First-principles data

crystal	symmetry	case	method	remark	result
InGaZnO4:Sn (R3m, 11.1% substitution on the Zn site, [Sn] = 1.4×10²¹ cm⁻³)	-	periodically doped crystal, Ga and Zn segregated by layer, neutral dopants, cell held at the pristine r2SCAN size and shape, no spin-orbit interaction	r2SCAN	not checked against measurements; its carriers just fill a band of the ordered array, and might be free in a random alloy	energy shift on doping of the lowest component of the split conduction band minimum -0.320 eV; unfolding weight of the lowest-energy CBM sublevel 90 %; doping-induced shift of the second-lowest level of the split conduction band edge 1.676 eV; unfolded spectral weight of the second-lowest component of the split conduction band minimum 9 %
gas-phase abstraction Pt(MeCp)(CH3)3 + CH3 → Pt(MeCp)(CH2)(CH3)2 + CH4	-	-	transition-state theory with Eckart tunneling on ωB97M-V//ωB97X-D3(BJ)	not checked against measurements	log10 P_rxn (per collision, T = 100 °C, high-pressure limit) -10.2; log10 P_rxn (per collision, T = 200 °C, high-pressure limit) -9.2; log10 P_rxn (per collision, T = 300 °C, high-pressure limit) -8.5; log10 P_rxn (per collision, T = 400 °C, high-pressure limit) -7.9
titanium nitride TiN	No. 225	one Cl atom captured by the N monovacancy	r²SCAN+rVV10 on rescaled r²SCAN geometries	not checked against measurements; the small cell strains the interstitial, raising its energy	log₁₀(N_vac/N_host) for a trapped Cl fraction of 0.5 at T = 100 °C -95.7; log₁₀(N_vac/N_host) for a trapped Cl fraction of 0.5 at T = 400 °C -52.7; log₁₀(N_vac/N_host) for a trapped Cl fraction of 0.5 at T = 800 °C -32.7
polar o-phase (Pca21) HfO2 (111) film with 5 layers of metal ions and vacuum on both sides	-	[001] polar axis, 1×2 in-plane cell, 1 OH⁻ per 90 Å² cell bound to the positive side, each balanced by one H⁺ bound to the negative side	r²SCAN+rVV10	not checked against measurements	mean bond length ⟨d⟩ between OH and its 2 cation neighbours on the face with positive bound charge 2.26 Å; average Bader charge of OH coordinated to 2 cations on the positively polarized surface -0.69 e
alpha-quartz SiO2	-	Na interstitial defect, charge 0, spin 1/2, about C1 symmetry, nucleus: O with 2 Si at 1.60 to 1.61 Å, 3.73 Å from the atom with the most spin	r²SCAN on HSE06 geometries	this charge is never the stable one	C_Q(¹⁷O) -5.27 MHz; spin density integrated over the atom's Voronoi cell 0.027 electrons
otherwise H-covered Si(001)-(2×1) with SB steps (rebonded)	-	reaction GeH3SiH3(g) → GeH3* + SiH3* (dissociative adsorption) at two neighbouring rebonded atoms at a step's foot (bare Si and bare Si), A = 4.73 nm² per surface cell	r²SCAN+rVV10	this method missed its lab check on barriers	forward reaction barrier from the adsorbed state 0.20 eV; E_TS relative to separated reactants -0.25 eV; overall energy barrier (largest rise from any state to a later one) 0.20 eV
the intrinsic stacking fault on (111) in a random fcc Ir0.5Rh0.5 alloy	-	without segregation	RPBE on r²SCAN geometries	the same calculation in r2SCAN missed its lab check	SFE 266 mJ/m²
molybdenum silicide Mo3Si	No. 223	suspended (100)-oriented film, 0.67 nm in thickness,, 5 atomic layers thick, with two Mo/Si-terminated surfaces	r2SCAN	-	relaxed d_1,2 (top layer = 1) 0.989 Å; relaxed d_2,3 (top layer = 1) 1.314 Å; relaxed d_3,4 (top layer = 1) 1.314 Å
CO adsorbed on the Rh(111) surface precovered with 4.0 × 10^14 N atoms/cm²	-	in-plane cell area 1.01 nm²	rev-vdW-DF2	this method missed its lab check on clean surfaces	adsorbate binding energy (negative = attractive) -1.89 eV; adsorption energy difference from the bare surface (positive if weaker) 0.22 eV
gas-phase dissociative electron attachment e⁻ + HfMeCl3 → HfMeCl2⁻ + Cl	-	-	B2GP-PLYP-D3(BJ)//ωB97X-D3(BJ)	not checked against measurements	thermodynamic threshold (T = 0 K) 4.39 eV
an extra In atom in borosilicate glass with four B to 15 Si	-	Fermi level at mid-gap	DD-PBE0 on r²SCAN geometries	not checked against measurements; the glass is a bond-switching model	equilibrium charge state 1 e
acid dissociation equilibrium C4H6O5 ⇌ H⁺ + C4H5O5⁻ in aqueous solution	-	ligand, in any protonation state: L-malate	ωB97M-V/C-PCM//B3LYP-D4 with no outer waters and a literature proton hydration energy	the same calculation in ωB97M-V/SMD missed its lab check	acid ionization constant (pK_a) at 25 °C 0.7